Ca on Ga's site next to a vacancy of N in wurtzite GaN (space group P63mc) (charge +1, spin 1/2, about Cs symmetry, nucleus: Ga with 4 N at 1.92 to 1.98 Å, 3.02 Å from the atom with the most spin, mean of 2 alike) was studied in DD-PBE0 on HSE06 geometries, where its quadrupole coupling eQVzz/h of ⁶⁹Ga equals 12.3 MHz and its net spin on the atom (in its Voronoi cell) equals 0.004 electrons. The Feᵢ defect in BN (space group F4̄3m, no. 216) (charge +1, 1 unpaired electron) was studied in hybrid DFT (HSE06) (remark: from a small supercell, whose images affect the defect strongly; rough, as a distortion around the defect is nearly unstable), where its stretching force constant between Fe and B (the 2 nearest B) equals 20.0 eV/Å², its stretching force constant between Fe and B (the 3rd to 4th nearest B) equals 17.7 eV/Å², its stretching force constant between Fe and N (the nearest N) equals 21.6 eV/Å², its stretching force constant between Fe and N (the 2nd nearest N) equals 19.8 eV/Å², its stretching force constant between Fe and N (the 3rd nearest N) equals 17.6 eV/Å² and its stretching force constant between Fe and N (the 4th to 6th nearest N) equals 13.7 eV/Å². polar orthorhombic Hf₀.₅Zr₀.₅O₂ (space group 29) with cation-site Ba at 3.12% and compensating O vacancies on 1.56% of the O sublattice ((001) film at -2% biaxial strain, one quasi-random Zr16Hf15BaO63 cell, uniform polarization reversal with the polar and spacer layers swapping roles) was studied in r2SCAN+rVV10, where its volume per cation site (at the transition state) equals 32.99 Å³ and its theoretical band gap (at the transition state) equals 4.3 eV. Within PBEsol (partly with r2SCAN force constants) + T-matrix, the In_Al defect in alpha-Al₂O₃ (charge -2, In relaxed off the site) (remark: not checked against measurements; the defect's scattering is probably a little low; a charged defect's resonance can depend on the cell's size) is found to have a lowest resonant phonon-scattering frequency (sharp or broad, from the scattering phase shifts) of 3.1 THz. An O atom (neighbours In at 2.13 Å (which has 5 O), In at 2.21 Å (5 O), In at 2.22 Å (6 O), In at 2.23 Å (6 O)) in a-In-Zn-O (cation ratio In:Zn = 5:1) (defect-free, quenched sample 7) was studied in DFT (r2SCAN) (remark: not checked against measurements; a learned potential made the glass), where its initial-state O 1s binding-energy shift (relative to its element's mean in the defect-free film) equals 0.03 eV. An O atom (bonded to 3 Si at 1.76 to 1.83 Å; 4.3 Å from the defect's centre; 1.6 Å into the amorphous SiO2 from the interface) at an O vacancy (charge +2; 0.2 Å into the amorphous SiO2 from the interface) in a stack of SiO2 on Si3N4 was studied in HSE06 ΔSCF (remark: atoms' shifts narrowly missed their lab check; one small model of the interface; the defect has rebonded away from its first site), where its core-level O 1s binding-energy shift (relative to the same atom without the defect) equals 2.76 eV. An O atom (bonded to 3 Zn; to 4 Zn without the defect; 2.43 Å from the defect) at interstitial H (charge -1; as H on metal; nearest metals Zn at 1.6 Å, Zn at 1.7 Å, Ga at 2.5 Å, Zn at 2.9 Å and Zn at 2.9 Å) in amorphous Ga-Zn oxide (Ga:Zn = 1:2) was studied in LAK on r2SCAN geometries (remark: such values missed their lab check; a learned potential made the glass; usually not the lowest form at this charge; includes a lasting rearrangement of the glass; the sign means little, as η is near 1), where its quadrupole coupling C_Q of ¹⁷O equals -2.88 MHz. near-interface H interstitial in HfO₂/Ge(001) (0.2 Å into the amorphous HfO2 from interface 1, the upper (001) face of Ge against HfO2, bonded to 1 O at charge +1, bonded to 1 O at charge -1) was studied in TASK (remark: one site in one model; a metastable level in HSE06; includes a wider rearrangement of the stack; the H stays a proton, with its electrons on the stack's own atoms; the same calculation in HSE06 missed its lab check), where its transition level above valence band of Ge (0/-1) equals 0.27 eV. Within DFT-PBEsol, the band of the O-H stretch of OH bonded to Ga (one mode per cell) at the reacting site after the step O-H* + O-AlCl2* → (O)2AlCl* + HCl (earlier: AlCl3 monomer binds at O-H and loses Cl as HCl) on amorphous InGaZnO₄ with a surface OH density of 6.9 nm⁻² (1.2 nm² cell) (remark: not checked against measurements; one small patch, and a learned potential made the glass; other bonds also changed, which the equation doesn't show; the product may have lower forms; rough, from few k-points) is found to have an infrared intensity (per cell, summed over both in-plane directions) of 43 km/mol. the reaction Mo((CH3)3CN)2(N(CH3)2)2(g) + 2 SiH4(g) → MoSi2(s) + 2 CH3C(CH2)CH3(g) + 2 CH3NCH2(g) + 6 H2(g) + N2(g) was studied in rev-vdW-DF2 (remark: this method missed its lab check, putting depositions too far uphill), where its electronic reaction energy equals 2.15 eV, its reaction free energy with each gas at 1 bar (200 °C) equals -3.83 eV, its reaction free energy with each gas at 1 bar (300 °C) equals -4.90 eV and its reaction free energy with each gas at 1 bar (400 °C) equals -5.98 eV. Within r2SCAN with a full core hole, an O atom (of a hydroxyl; neighbours Ga at 1.89 Å (which has 5 O), Zn at 1.93 Å (4 O); H at 0.995 Å; 0.99 Å from the defect) at interstitial H (charge +1; as a hydroxyl; nearest metals Ga at 2.3 Å, Zn at 2.4 Å, Ga at 2.8 Å, In at 3.1 Å and Zn at 3.2 Å) in amorphous oxide with a metal composition of In:Ga:Zn = 4:2:3 (1 eV broadening, energy scale calibrated to ZnO's measured peak) (remark: such values missed their lab check; a learned potential made the glass) is found to have an onset of the O K-edge absorption (where the cross-section reaches 0.25 Mb) of 533.94 eV, a centroid of the O K-edge absorption (over 528 to 548 eV) of 539.38 eV and a peak energy of the O K-edge absorption (the only peak) of 538.9 eV. aqueous-phase scission of the silicon–oxygen bond in Si(OSiH₃)₂(OH)-OH (a molecular model for SiO₂) by the H₂F₃⁻ ion (3 further explicit waters, etchant at 1 mol/L, associative path) was studied in ωB97M-V/C-PCM//B3LYP-D4 (remark: this method missed its lab check; the change with temperature is unreliable), where its log10 of the Eyring rate per bond in s⁻¹ (80 °C, 1 mol/L of etchant) equals 4.0. Within hybrid DFT (HSE06), B_Si–N_O in hafnon (HfSiO₄) (charge +3, spin 1/2, about C1 symmetry, nucleus: Hf with 8 O at 2.00 to 2.43 Å, 3.32 Å from the atom with the most spin) (remark: the isotropic part lacks core polarization) is found to have an isotropic ¹⁷⁷Hf hyperfine coupling a of 19.8 MHz and an axial ¹⁷⁷Hf hyperfine coupling b (A∥ = a + 2b) of 2.71 MHz. Cr on Mg's site in MgO (space group Fm-3m) (net spin 2 μB at charge +2 and 3 μB at charge +1) was studied in hybrid DFT (HSE06) (remark: such values missed their lab check), where its relaxation energy (charge +2, from the geometry of charge +1) equals 1.15 eV, its Huang Rhys factor (charge +2, from the geometry of charge +1) equals 15, its effective phonon energy (charge +2, along the +2/+1 configuration coordinate) equals 74 meV, its relaxation energy (charge +1, from the geometry of charge +2) equals 1.23 eV, its Huang Rhys factor (charge +1, from the geometry of charge +2) equals 16 and its effective phonon energy (charge +1, along the +2/+1 configuration coordinate) equals 72 meV. Within DD-RSH-CAM, the Sn_Se defect in MgZn₃Se₄ (space group P4̄3m, no. 215) (an ordered alloy) (remark: this charge state isn't settled) is found to have a distance from the Sn atom to its nearest neighbour, Se (charge +4) of 2.67 Å, a displacement of the Sn atom from the lattice site (charge +4) of 1.72 Å, a distance from the Sn atom to its nearest neighbour, Se (charge +3) of 2.78 Å, a displacement of the Sn atom from the lattice site (charge +3) of 1.42 Å, a distance from the Sn atom to its nearest neighbour, Zn (charge +2) of 2.68 Å and a displacement of the Sn atom from the lattice site (charge +2) of 1.08 Å. Ca_Al–Sc_Al in 2H-AlN (charge -1) was studied in DFT (r2SCAN), where its Bader charge of N (one atom 1.4 Å from the defect's centre) equals -2.13 e, its Bader charge of N (one atom 2.1 Å from the defect's centre) equals -2.27 e, its Bader charge of N (one atom 2.7 Å from the defect's centre) equals -2.31 e, its Bader charge of Al (one atom 2.7 Å from the defect's centre) equals 2.40 e, its Bader charge of N (one atom 2.8 Å from the defect's centre) equals -2.31 e and its Bader charge of Al (one atom 2.8 Å from the defect's centre) equals 2.40 e.